{"compound": "hexagonal Na3Ca3Sb2Bi", "space_group": "P-62m", "method": "DFT-PBEsol", "cell volume per atom [Å^3/atom]": 29}
{"compound": "orthorhombic SrCa2Cr3Ni3P6", "space_group": "F222", "system": "external pressure of 9 GPa", "method": "DFT-r2SCAN", "average DOS within approximately ±0.4 eV of the Fermi level [states/eV per atom]": 0.526}
{"compound": "rhombohedral Mg3HgZn3O7 (magnesium mercury zinc oxide)", "space_group": "R3m", "method": "DFT-r2SCAN", "volumetric mass density [g/cm^3]": 5.511, "nearest-neighbor distance averaged over all atoms [Å]": 1.980, "unit cell dimension a [Å]": 3.254, "lattice parameter c [Å]": 57.32, "Hg-site bond length averaged over the 4 nearest neighbours [Å]": 2.249}
{"compound": "monoclinic La2YAg3O6 (lanthanum yttrium silver oxide)", "space_group": "C2/m", "method": "SevenNet-l3i5 (machine-learned potential)", "E_form [eV/atom]": -2.2}
{"compound": "tetragonal intermetallic Co5Al", "space_group": "P4/mmm", "method": "PET-OMat-S (machine-learned potential)", "remark": "without LO-TO splitting", "maximum zone-center phonon frequency (no LO-TO splitting) [cm^-1]": 326}
{"compound": "hexagonal HfTiAsP", "space_group": "P63mc", "method": "DFT-PBEsol", "remark": "without LO-TO splitting", "maximum zone-center phonon frequency (no LO-TO splitting) [cm^-1]": 404}
{"compound": "Ga2Al2BAs5", "space_group": "R3m", "method": "mBEEF", "CBM effective mass [mₑ]": 0.12}
{"compound": "Pd3In2", "space_group": "Fddd", "system": "on the lattice of Au3In2", "method": "DFT-PBEsol", "remark": "doubtful: it relaxed to a cell whose proportions differ from the given one's by over 8%", "average DOS within approximately ±0.2 eV of the Fermi level [states/eV per atom]": 0.409}